r2SCAN+rVV10 predicts that Sr4RhCuZn2 (P-6m2) has an interband ε2 (3 eV) of 4.4 and an interband ε2 (5 eV) of 1.5. r2SCAN gives VWIr6 (P4/mmm) an interband ε2 (0.5 eV) of 55, an interband ε2 (0.75 eV) of 68, an interband ε2 (1 eV) of 46, an interband ε2 (1.25 eV) of 55, an interband ε2 (1.5 eV) of 46 and an interband ε2 (2 eV) of 44. r2SCAN predicts that Ru2FrO8 (R-3m) has an interband ε2 (3 eV) of 0.93 and an interband ε2 (5 eV) of 0.13. r2SCAN predicts that MgZnSi (Pnma, No. 62) has an interband ε2 (3 eV) of 45 and an interband ε2 (5 eV) of 5.5. r2SCAN gives CaZn2GaAl (Imm2) an interband ε2 (0.5 eV) of 26, an interband ε2 (0.75 eV) of 20, an interband ε2 (1 eV) of 15, an interband ε2 (1.25 eV) of 12, an interband ε2 (1.5 eV) of 12 and an interband ε2 (2 eV) of 22. r2SCAN predicts that Pd2NdSi (Pnma) has an interband ε2 (0.5 eV) of 46, an interband ε2 (0.75 eV) of 36, an interband ε2 (1 eV) of 32, an interband ε2 (1.25 eV) of 26, an interband ε2 (1.5 eV) of 27 and an interband ε2 (2 eV) of 20. r2SCAN gives Ta<sub>4</sub>VSi<sub>3</sub> (I4/mcm, No. 140) an interband ε2 (0.5 eV) of 75, an interband ε2 (0.75 eV) of 47, an interband ε2 (1 eV) of 37, an interband ε2 (1.25 eV) of 28, an interband ε2 (1.5 eV) of 26 and an interband ε2 (2 eV) of 26. r2SCAN gives U<sub>2</sub>RuGa<sub>8</sub> (P4/mmm, No. 123) an interband ε2 (3 eV) of 15 and an interband ε2 (5 eV) of 11. r2SCAN predicts that Ru<sub>2</sub>ZrGa (P4/mmm, No. 123) has an interband ε2 (3 eV) of 22 and an interband ε2 (5 eV) of 13. r2SCAN predicts that C14 HfAl2 (P63/mmc) has an interband ε2 (3 eV) of 22 and an interband ε2 (5 eV) of 9.8. r2SCAN gives YMg<sub>2</sub>Rh<sub>3</sub> (P-3m1, No. 164) an interband ε2 (3 eV) of 8.8 and an interband ε2 (5 eV) of 5.8. r2SCAN predicts that LaSn<sub>4</sub> (Imma, No. 74) has an interband ε2 (3 eV) of 13 and an interband ε2 (5 eV) of 5.8. r2SCAN predicts that BaPd<sub>6</sub>Au<sub>6</sub> (Immm, No. 71) has an interband ε2 (0.5 eV) of 91, an interband ε2 (0.75 eV) of 46, an interband ε2 (1 eV) of 30, an interband ε2 (1.25 eV) of 22, an interband ε2 (1.5 eV) of 18 and an interband ε2 (2 eV) of 13. r2SCAN predicts that ThRuIn (C2/m) has an interband ε2 (3 eV) of 15 and an interband ε2 (5 eV) of 11. r2SCAN predicts that SrCu<sub>3</sub>Zn (Imma, No. 74) has an interband ε2 (3 eV) of 6.2 and an interband ε2 (5 eV) of 4.0. r2SCAN gives Ti3Sn (Pm-3m) an interband ε2 (3 eV) of 10 and an interband ε2 (5 eV) of 6.7.